DFT results

Task: estimate the r2SCAN result for IrNbO6Pb2 (Fm-3m) (remark: doubtful).
Answer: harmonic mean of the directional hole effective masses 1.645 m0